Calculated properties

HSE06 hybrid DFT run on ordered In0.5Ga0.25Al0.25P (space group Pm, No. 6) finished: shortest distance from Al to its first shell of neighbours = 2.356 Å, longest distance from Al to its first shell of neighbours = 2.429 Å